Simulation summary

DFT (PBEsol) predicts that In8AsP2Sb5 [Cm] has a cell volume per atom of 31.4 Å3/atom.
DFT (PBEsol) predicts that substitutional bromine on the selenium site in B1 PbSe (1 in 16) has a calculated energy gap between occupied and unoccupied states of 0.000 eV.
DFT (r2SCAN) gives the (1 0 0) MgY2Cu2 surface [P4/mbm] (3.8 Å film) (remark: doubtful) an electronic DOS in a window of about ±0.2 eV centered on the Fermi energy of 0.748 states/eV per atom.
DFT (r2SCAN) predicts that MnO [R-3m] (under -3.6% of biaxial strain in the (0001) plane) has a maximum site-projected spin moment of 4.416 μB. Experiment gives unstrained MnO (NaCl type, rhombohedrally distorted, R-3m) an ordered moment of 4.7 μB (for Mn).